DFT results

At the HSE06 hybrid DFT level, SrAg2PbGe (Imm2, #44) shows a volume of 24.7 Å³/atom.
According to r2SCAN meta-GGA, LaAl3 (R-3m) has a volume of 22.3 Å³/atom.